First-principles data

formula & space group & method & E$_{form}$ [eV atom⁻¹] \\
\hline
monoclinic SrGe$_{4}$O$_{9}$ & #5 & r2SCAN meta-GGA & -2.08 \\
tetragonal Pt$_{15}$AgSi$_{8}$ & #119 & r2SCAN meta-GGA & -0.69 \\